crystal & symmetry & theory & remark & mixing energy relative to SrSb$_2$O$_6$ and SrNb$_2$O$_6$ in the P$\bar{3}$1m structure [meV atom⁻¹] \\
\hline
SrNbSbO6 & P312 & PBEsol & doubtful: the cell and its end members may not have kept one structure & 44.69 \\